Simulation summary

compound, system, method, remark, "W 4f7/2 core-level binding energy (CLBE, Fermi-level reference, aligned to one measured peak) [eV]", W 4f7/2 core-level shift with respect to the substrate line [eV], initial-state term of ΔE_B(W 4f7/2) relative to the substrate line [eV], final-state term of ΔE_B(W 4f7/2) relative to the substrate peak [eV]
clean W(110), "surface W atom (bonded to 10 W, and to Mo of the adsorbate; level with the adsorbate-free surface's top heavy atom; one of 2 alike) beside reacted MoOCl4 (split into Cl2Mo (on W), O (on W) and 2 × Cl (on W)), coverage 0.88 per nm²", r2SCAN ΔSCF on r2SCAN+rVV10 geometries, "its lab check passed, but had no case like this; other products may be lower", 30.89, -0.50, -0.48, -0.02